Computed values

HSE gives the (Mg_Hf–C_O) defect complex in ordered Hf0.5Zr0.5O2 [Pc] (polar orthorhombic phase, Hf and Zr in alternate (001) planes, charge -1, spin 1/2, on the O site with 2 Hf and 1 Zr at a mean 2.11 Å, about C1 symmetry, nucleus: Zr with 6 O at 2.06 to 2.44 Å and 1 C at 2.31 Å, 2.31 Å from the atom with the most spin) (remark: the isotropic part is numerically unsure by about 3 MHz; the isotropic part lacks core polarization) an A(⁹¹Zr) principal value (smallest in magnitude) of -40.3 MHz, an intermediate-magnitude principal value of the ⁹¹Zr hyperfine tensor of -42.6 MHz and a ⁹¹Zr principal hyperfine coupling constant of largest magnitude of -54.4 MHz.

HSE predicts that the (Zr_Al–N_O) defect complex in alpha-Al2O3 [R-3c] (charge +1, spin 1/2, about C1 symmetry, nucleus: Zr with 5 O at 1.97 to 2.17 Å and 1 N at 2.18 Å, part of the defect, 2.18 Å from the atom with the most spin) (remark: the isotropic part is numerically unsure by about 3 MHz; the isotropic part lacks core polarization) has an A(⁹¹Zr) principal value (smallest in magnitude) of -30.3 MHz, an intermediate-magnitude principal value of the ⁹¹Zr hyperfine tensor of -31.3 MHz and a ⁹¹Zr principal hyperfine coupling constant of largest magnitude of -64.8 MHz.